DFT results

At the HSE06 level, the point defect As(S) (3-fold site) in HfSnS2Se2 (No. 5) (substitution level 1/8) shows a theoretical widest gap in the density of states around EF of 0.290 eV and a theoretical electronic gap between occupied and empty levels of 0.000 eV. At the HSE06 level, the point defect V(Mg)^× in Mg2Pb3S4Se (No. 12) (supercell of 30 atoms) shows a theoretical widest gap in the density of states around EF of 1.162 eV and a theoretical electronic gap between occupied and empty levels of 0.000 eV. According to HSE06, the point defect V(Se)^× (site 2 of 2) in ordered GeS0.4Se0.4Te0.2 (No. 8) (supercell of 30 atoms) (remark: doubtful: the cells may differ in a second way, such as a distortion that only some of them made, so their differences needn't come from the stated change) has a theoretical widest gap in the density of states around EF of 0.427 eV and a theoretical electronic gap between occupied and empty levels of 0.427 eV. At the HSE06 level, the point defect H(i)^× in Rb2NaAlH6 (No. 225) (supercell of 40 atoms) shows a theoretical widest gap in the density of states around EF of 1.958 eV, a theoretical electronic gap between occupied and empty levels of 0.685 eV, a net μ_spin per cell of 1 μ_B and a maximum local spin moment of 0.060 μ_B.